Calculated properties

ωB97X-D3(BJ) predicts that the reactant complex of the gas-phase ligand exchange Ru(acac)2(CO)2 + AlH3 → RuH(acac)(CO)2 + AlH2(acac) (singlet; acac: acetylacetonate) has a scissile Ru–O bond distance of 2.07 angstrom, a Mayer bond order for the ruthenium–oxygen bond that undergoes cleavage in the reaction of 0.70, a scissile Al–H bond distance of 1.60 angstrom, a Mayer bond order for the aluminum–hydrogen bond that undergoes cleavage in the reaction of 0.95, a Ru-H bond distance (bond that forms during the reaction) of 3.35 angstrom and a Mayer bond order for the ruthenium–hydrogen bond established in the course of the reaction of 0.00. r2SCAN+rVV10 predicts that one Ca atom on substrate-free graphene with a V6 hole (one C6 ring removed) and one F attached to each of its 6 rim atoms (at the highest point of the minimum-energy path through the sheet) (remark: the spin state depends on the k-mesh) has a Ca magnetic moment (Hirshfeld) of 0.01 μB and a total spin moment of the cell of 0.99 μB.